Q: What does r²SCAN give for tetragonal NbAl3 in I4/mmm, #139 (D022 structure, shear on the (001) plane in the [110] direction, remaining stresses relaxed to zero)?
A: The shear modulus (at small strain) is 116 GPa.

Task: estimate the r²SCAN result for hexagonal Be in P6_3/mmc, #194 (under (0001)[2-1-10] shear, all other stress components relaxed).
Answer: shear modulus (at small strain) 175 GPa

Task: estimate the r²SCAN result for cubic AlSb in F-43m, #216 (under (111)[-1-12] shear, all other stress components relaxed).
Answer: shear modulus (at small strain) 26.9 GPa

Task: estimate the r²SCAN result for hexagonal Re in P6_3/mmc, #194 (under (0001)[1-100] shear, all other stress components relaxed) (remark: in r2SCAN the structure is unstable, or nearly so, even before it's strained).
Answer: shear modulus (at small strain) 165 GPa